Calculated properties

cubic CaO(100) on an orthorhombic InOF(011) substrate by r2SCAN+rVV10 => interfacial work of separation 1.00 J/m², shortest interatomic distance across the interface 2.21 Å, interface dipole Δ -1.24 eV